Calculations on Ca4PbGeO8 (space group Cmmm) with PBEsol+D3(BJ) (remark: doubtful: it includes the strain energy of another functional's geometry) yield a ΔH_mix relative to Ca2GeO4 (I4/mmm) and Ca2PbO4 (I4/mmm) of 13.31 meV/atom.